{"compound": "Ag2BeGeSe4", "space_group": "I-4", "method": "PET-OMat-S (machine-learned potential)", "remark": "without LO-TO splitting", "highest-frequency Γ mode without LO–TO splitting [cm⁻¹]": 451}